DFT results

| Formula | Space group | Case | Method | Remark | Calculated band-gap energy [eV] |
|---|---|---|---|---|---|
| ordered CdSe0.5Te0.5 (100) surface | P4/nmm | 8.3 Å thick layer | HSE06 | - | 1.72 |
| Hf4O | - | (010) film, about 14 Å thick | r2SCAN | - | 0.00 |
| Pt2RhTi3 | - | (110) slab, thickness ≈ 8 Å, indexed as {110} in the underlying tetragonal cell, Au substituted for the outermost Pt | HISS | - | 0.00 |
| LiRbH2Br2Cl2 | C2 | - | HSE06 | - | 5.65 |
| ThCr2Si2-type Fe2TbGe2 (100) surface | - | 7.9 Å thick layer | PBEsol+DMFT | 4f levels left out | 0.00 |
| GdRu2B2 | Fddd | (001) surface, 9.7 Å film | HSE06 | - | 0.00 |
| HfVO4 | P21/c | - | HSE06 | - | 2.60 |
| ZrPd5In4 | P4/mmm | (101) surface, 13.0 Å film | PBEsol | - | 0.00 |
| BiSnInMg (110) surface | P4mm | 14.6 Å thick layer | MGGAC | - | 0.00 |
| CaZnSn | F-43m | (110) surface, 7.0 Å film | r2SCAN | - | 0.17 |
| Cu2NiCo (11-20) surface | R3m | 5.0 Å thick layer | HSE06 | - | 0.00 |
| Ti2GeN (11-20) surface | R-3m | 4.5 Å thick layer | HSE06 | - | 0.00 |
| Bi2Mg2Sr | C2/m | - | HSE06 | - | 0.53 |
| CuZrGe (001) surface | Pnma | 14.6 Å thick layer | r2SCAN+SOC | - | 0.00 |
| Pt3Rh | Fmmm | - | PBEsol+DMFT | - | 0.00 |
| ScIrGa | P-62m | - | HSE06 | - | 0.00 |